Task: estimate the DFT-r2SCAN result for SrTiO3 (Imma) (remark: doubtful: two programs disagree under PBEsol).
Answer: reflectance at 589 nm 19.02 % and extinction coefficient at 193 nm 0.795

Q: What does DFT-HSE06 give for SrCaIrPtSn4 (Amm2) (+0.5% biaxial strain in the (001) plane)?
A: The density of states within about 0.2 eV of the Fermi level is 0.306 states/eV per atom, the energy relative to the unstrained cell is 0.734 meV/atom and the mean in-plane stress, positive in tension is 0.947 GPa.

Q: What does MACE-MPA-0 (machine-learned potential) give for cubic ThRhAs (F4̄3m) (at the lattice parameters of ThRhSb)?
A: The longitudinal speed of sound in a polycrystal is 2.760 km/s, the transverse speed of sound in a polycrystal is 1.159 km/s and the elastic Debye temperature is 133.7 K.

Task: estimate the DFT-PBEsol result for trigonal TlCaSbBr₆ (P312).
Answer: bulk modulus 15 GPa